1. gaseous AlMe3(PH3), name: trimethyl(phosphine)aluminium: B2GP-PLYP-D3(BJ)//ωB97X-D3(BJ) (remark: not checked against measurements; the ion is at best metastable; a dipole-bound anion wouldn't show in this basis) adiabatic electron affinity -0.26 eV
2. amorphous multicomponent oxide with In, Ga and Zn cations in a mole ratio of 2:2:1, O atom (bonded to 2 In, 1 Ga and 1 Zn; 2.62 Å from the defect) at interstitial H (charge -1; as H on metal; nearest metals Zn at 1.8 Å, In at 1.8 Å, Ga at 2.5 Å, Ga at 3.1 Å and In at 3.2 Å): HSE06 on r²SCAN geometries (remark: such values missed their lab check; a learned potential made the glass; usually not the lowest form at this charge; the sign means little, as η is near 1) quadrupole coupling C_Q of ¹⁷O 2.79 MHz
3. reaction Al(Me-amd)(C2H5)2* → Al(C2H5)2* + Me-amd* on Al-terminated θ-CuAl2(001), Me-amd: N,N'-dimethylacetamidinate: optB88-vdW//rev-vdW-DF2 (remark: the same calculation in rev-vdW-DF2 missed its lab check; a lower path, on which other bonds change too, may exist; DFT didn't follow the whole path) activation barrier from the adsorbed reactant 1.46 eV, energy of the transition state relative to the gas-phase reactant -0.49 eV
4. amorphous multicomponent oxide with In, Ga and Zn cations in a mole ratio of 4:2:3, O atom (bonded to 2 In, 1 Ga and 1 Zn; to 2 In and 1 Zn without the defect; 2.49 Å from the defect) at interstitial H (charge -1; as H on metal; nearest metals In at 1.8 Å, In at 2.1 Å, Zn at 2.5 Å, Ga at 2.5 Å and Zn at 3.2 Å): HSE06 on r²SCAN geometries (remark: such values missed their lab check; a learned potential made the glass; usually not the lowest form at this charge) quadrupole coupling C_Q of ¹⁷O -2.02 MHz
5. a-InGaZnO4 (cooling rate 3 K/ps), O atom (bonded to 1 Ga and 3 Zn at 1.85 to 2.12 Å), defect-free, quenched sample 5: LAK on r²SCAN geometries (remark: such values missed their lab check; a learned potential made the glass) quadrupole coupling C_Q of ¹⁷O -3.18 MHz
6. hexagonal GaN in P6_3mc, perfect basal screw dislocation, Burgers vector 1/3⟨11-20⟩, line along ⟨11-20⟩, core structure: glide set, reconstructed with a double period, dipole array with cores 16 Å apart: DFT (r2SCAN) (remark: not checked against measurements) core energy (core radius b) 1.026 eV/Å, line energy (core and elastic parts) 1.584 eV/Å, prelogarithmic elastic factor 0.536 eV/Å, excess volume per unit length 1.5 Å³/Å
7. a-SiO2 terminated by OH at an areal density of 4.1 nm⁻², band of the antisymmetric Si-O stretch of O bonded to two Si (one mode per cell) at the reacting site after the step O-H* + SiMe3(OEt) → O-SiMe3* + EtOH, 1.5 nm² cell: DFT (PBEsol) (remark: not checked against measurements; one small patch, and a learned potential made the glass; the product may have lower forms; rough, from few k-points) infrared intensity (per cell, summed over both in-plane directions) 350 km/mol
8. Ga2O3 in the amorphous state, O atom (neighbours Ga at 1.86 Å (which has 3 O), Ga at 1.89 Å (4 O), Ga at 2.05 Å (5 O); 1.7 Å from the defect) at an O vacancy (charge +1; the missing O was bonded to 3 Ga; nearest metals Ga at 1.7 Å, Ga at 1.7 Å, Ga at 1.8 Å, Ga at 3.7 Å and Ga at 3.7 Å): HSE06 on r²SCAN geometries (remark: a learned potential made the glass; this form is never the stable one in HSE06) net s spin on the atom (in its PAW sphere) 0.009 electrons, net p spin on the atom (in its PAW sphere) 0.073 electrons
9. Ru(acac)2(CO)2 adsorbed on Al-terminated RuAl(100) precovered with 1.9 acac per nm², 1.61 nm² cell, acac: acetylacetonate: rev-vdW-DF2 shortest bond from adsorbate C to surface Al 2.19 Å, shortest bond from adsorbate O to surface Al 1.83 Å, longest C-C bond length within the adsorbate 1.51 Å, longest Ru-O bond length within the adsorbate 2.26 Å, longest C-O bond length within the adsorbate 1.43 Å, longest Ru-C bond length within the adsorbate 1.94 Å
10. SiGe in F-43m, recoiling Ge atom, bonded to 4 Si, 144-atom cell at 0 K, kicked about 3° off [111], 68° from pointing at a bonded neighbour, on a line that passes 2.1 Å from the Si atom 4.1 Å ahead, one trajectory after a recoil of 13.1 eV: r²SCAN molecular dynamics kinetic energy of the struck atom (at 6.85 fs) 12.41 eV, kinetic energy of the struck atom (at 8.8 fs) 12.08 eV, kinetic energy of the struck atom (at 12.8 fs) 11.40 eV, kinetic energy of the struck atom (at 19.03 fs) 10.41 eV, kinetic energy of the struck atom (at 27.81 fs) 9.02 eV, kinetic energy of the struck atom (at 39.89 fs) 6.83 eV
11. gas-phase dissociation ZnMe(OSiH3) → Zn(OSiH3) + CH3: CCSD(T)//ωB97X-D3(BJ) (remark: not checked against measurements) bond dissociation energy at 0 K 3.36 eV
12. CuAu-I ordered In0.5Ga0.5As in P-4m2, antisite As on the Ga sublattice (AsGa), an ordered alloy, in its lowest form at each charge: DFT (r2SCAN) (remark: not checked against measurements) lowest principal value of the elastic dipole (positive if it expands the crystal) (charge +2, Fermi level at the valence band top) 0.6 eV, middle principal value of the elastic dipole (positive if it expands the crystal) (charge +2, Fermi level at the valence band top) 5.4 eV, highest principal value of the elastic dipole (positive if it expands the crystal) (charge +2, Fermi level at the valence band top) 5.4 eV
13. amorphous multicomponent oxide with In, Ga and Zn cations in a mole ratio of 2:1:3, 11 non-hydroxyl O atoms (those within 4 Å of the defect) at interstitial H (charge -1; as a hydroxyl; nearest metals Zn at 2.5 Å, Zn at 2.5 Å, Zn at 2.6 Å, In at 2.7 Å and In at 2.7 Å): DFT (r2SCAN) (remark: not checked against measurements; a learned potential made the glass; metals trap two of the electrons, and in HSE06 such forms are almost never as stable as charge +1; includes a lasting rearrangement of the glass; without the cell's charged background, about 0.2 eV higher per unit of positive charge) mean initial-state O 1s binding-energy shift (relative to the same atoms without the defect) -0.10 eV
14. loss of one H atom from adsorbed CH3CH2CH2 to the surface, forming CH3CHCH2* and H*, on Si-terminated TaSi2(10-12): r²SCAN+rVV10//rev-vdW-DF2 (remark: not checked against measurements) reaction energy (each species adsorbed separately) 0.23 eV
15. cubic SiC (3C, F-43m) doped with 7.6×10²⁰ cm⁻³ Al (1.56% of the C sites), periodic array of neutral dopants, at the undoped r2SCAN lattice, site symmetry -43m: DFT (r2SCAN) (remark: not checked against measurements) mean nearest-neighbor distance of Al 2.198 Å, displacement of Al from the lattice site 0.00 Å, magnetic moment per dopant 1 μB, mean nearest-neighbor distance of the replaced atom in the undoped host 1.887 Å
16. 2H-WSe2 in P6_3/mmc, Ta atom occupying a W lattice site (TaW): DD-RSH-CAM (remark: spin-orbit coupling matters here, and is left out; may be too deep; less sure for a partly filled d or f shell; this method missed its lab check) transition level above valence band (0/-1) 0.20 eV, transition level below conduction band (0/-1) 1.31 eV
17. a-HfO2 with an OH site density of 6.7 sites/nm², reaction HfCl4 → HfCl3* + Cl* at a full inhibitor layer of methanesulfonic acid (bound by MeSO3H + OH* → CH3SO3* + H2O; 4.2 per nm²), less one molecule per cell,, 1.19 nm² cell, gas at 10 Pa: transition-state theory on HSE06-D3(BJ)//r²SCAN+rVV10 (remark: not checked against measurements; one patch of a glass that a learned potential made; the reference layer relaxed to a lower form; with estimated vibrations) log10 of the rate constant of the reaction from the adsorbed state in s⁻¹ (250 °C) 2.9
18. gaseous ZrO(OH)2, name: dihydroxooxozirconium: B2GP-PLYP-D3(BJ)//ωB97X-D3(BJ) (remark: not checked against measurements) vertical ionization energy 10.72 eV, adiabatic ionization energy 9.54 eV, vertical electron affinity 0.89 eV, adiabatic electron affinity 1.09 eV, anion vertical detachment energy 1.16 eV
19. Ga-substituted wurtzite AlN (83.3% cation-site substitution), stress-free, one quasi-random Ga40Al8N48 cell: DFT (r2SCAN) (remark: the same calculation in HSE06 missed its lab check) theoretical band gap (counting any defect levels) 2.7 eV
20. reaction MoHCp(CO)3(g) + 5 HCOOH(g) → Mo(s) + 13 CO(g) + 8 H2(g): ωB97M(2) with measured sublimation enthalpies (remark: the same calculation in ωB97M-V missed its lab check) reaction enthalpy at 298 K 8.64 eV
21. isolated Mo adatom on clean, distorted cubic TaN(100), unreacted with the surface: DFT (PBEsol) (remark: the same calculation in r2SCAN+rVV10 missed its lab check; rests on an intact structure that is metastable against reacting with the surface; a soft, vacancy-free slab, unlike the real crystal) binding energy against the free atom (positive if bound) 3.90 eV
22. B at the Σ5 (001) twist grain boundary in fcc Rh, most stable interstitial site, one solute atom per 0.72 nm²: DFT (r2SCAN) (remark: this method missed its lab check) segregation energy from an interstitial site in bulk Rh (negative if bound) -0.96 eV
23. Al2Ti in Cmmm, stoichiometric crystal, with the a axis shorter than b: PBEsol + transition-state theory with r²SCAN vibrations (remark: the same calculation in r2SCAN missed its lab check on diffusion in compounds; a lower path may exist) Arrhenius activation energy at 300 °C of the net-transport (not tracer) diffusivity of Al (along a) 2.80 eV, log10 of the net-transport (not tracer) diffusivity of Al in cm²/s at 100 °C (along a) -39.3, log10 of the net-transport (not tracer) diffusivity of Al in cm²/s at 300 °C (along a) -26.1, log10 of the net-transport (not tracer) diffusivity of Al in cm²/s at 400 °C (along a) -22.4
24. B4 ZnO, N atom occupying an O lattice site (NO), net spin 2 μB at charge +1 and 1 μB at charge 0: HSE06 + one-dimensional multiphonon theory (remark: one charge is never the lowest (negative U); near or past the s-wave limit, so it only shows fast capture; such values missed their lab check badly, and real capture can be far faster) direct multiphonon capture cross-section at 300 K (hole capture at charge 0) 2.4e-14 cm², direct multiphonon capture cross-section at 150 K (hole capture at charge 0) 3.2e-14 cm², direct multiphonon capture cross-section at 450 K (hole capture at charge 0) 2e-14 cm², direct multiphonon capture coefficient at 300 K (hole capture at charge 0) 2.1e-07 cm³/s, activation energy of the capture cross-section near 300 K (hole capture at charge 0) -0.01 eV